Computed values

r²SCAN+rVV10 gives the reaction H* + H* → H2(g) (recombinative desorption) at two bonded surface atoms (Al-H and As-H) on otherwise clean GaAs(110) surface (1.35 nm² cell) a H-H distance at the transition state (a bond that the reaction forms) of 1.24 Å, a Al-H distance at the transition state (a bond that the reaction breaks) of 1.66 Å, a As-H distance at the transition state (a bond that the reaction breaks) of 1.76 Å and a lower bound on the transition state's imaginary frequency of 911 cm-1.